A (100) slab of orthorhombic TaWMo [Fmm2] (7.9 Å film) was studied in PBE, where its density of states within about 0.2 eV of the Fermi energy equals 0.956 states/eV per atom.
hcp Pd was studied in optB86b-vdW, where its density of states within about 0.2 eV of the Fermi energy equals 2.376 states/eV per atom.
Within PBEsol, a (11-20) film of NbN (about 8 Å thick, with Ta for the outermost Nb) is found to have a density of states within about 0.2 eV of the Fermi energy of 0.457 states/eV per atom.
Within r2SCAN, the (100) surface of AgCu2Al3 [C2] (6.8 Å film) (remark: doubtful) is found to have a density of states within about 0.2 eV of the Fermi energy of 0.348 states/eV per atom.
A (110) slab of tetragonal NbVO4 [I4_1md] (9.4 Å film) was studied in r2SCAN, where its density of states within about 0.2 eV of the Fermi energy equals 0.244 states/eV per atom, its spin polarization near the Fermi level equals 100 % and its largest local magnetic moment (spin contribution) equals 1.474 μB.
Within revPBE, a (110) slab of cubic NiSiAs [F-43m] (5.9 Å film) is found to have a density of states within about 0.2 eV of the Fermi energy of 0.403 states/eV per atom.
A (110) slab of Heusler TiRu2Al [Fm-3m] (17.0 Å film) was studied in PBEsol, where its density of states within about 0.2 eV of the Fermi energy equals 0.754 states/eV per atom.
Within PBEsol, a (001) slab of NiSi (about 11 Å thick, with Ge for the outermost Si) is found to have a density of states within about 0.2 eV of the Fermi energy of 0.393 states/eV per atom.